Crystal	Symmetry	Functional	Remark	Mixing energy relative to Sc3Si5 and Sc3Sn5 in the P-62m structure [meV/atom]
Sn2Sc3Si3	P-62m, No. 189	PET-OMAD-S (machine-learned potential)	doubtful: the cell and its end members may not have kept one structure	100.1